## monoclinic hafnium(IV) oxide, (Vac$_{O}$–Vac$_{O}$) defect complex, charge -1, spin 1/2, on the O site with 4 Hf at a mean 2.20 Å and the O site with 4 Hf at a mean 2.20 Å, about Ci symmetry, nucleus: Hf with 7 O at 2.02 to 2.25 Å, 3.91 Å from the atom with the most spin, mean of 2 alike
r²SCAN on HSE06 geometries results
remark: hardly checked against measurements for such a metal; the orbital term is left out, and may be large; the isotropic part lacks core polarization
isotropic ¹⁷⁷Hf hyperfine coupling a: 3.83 MHz
axial ¹⁷⁷Hf hyperfine coupling b (A∥ = a + 2b): 0.13 MHz